Computed values

B1 rubidium bromide by LAK => lattice constant a 6.862 Å; vs lab value: a = 6.85 Å (rock-salt, 298 K)
Li2In2SiS6 [Cc] by r2SCAN => formation energy -1.0 eV per atom